{"formula": "tetragonal OTeZr", "sg": "P4/nmm", "xc": "DFT (r2SCAN)", "net magnetic moment [μB/atom]": 0.00}